Computed values

Ge₂As₂Te₅(0001) (P3̄m1)/La₂O₃(0001) (P3̄m1)
functional: r2SCAN+rVV10
W_sep: 0.407 J/m^2
d_min (film–substrate): 3.57 angstrom
interface dipole potential step ΔV: 0.0618 eV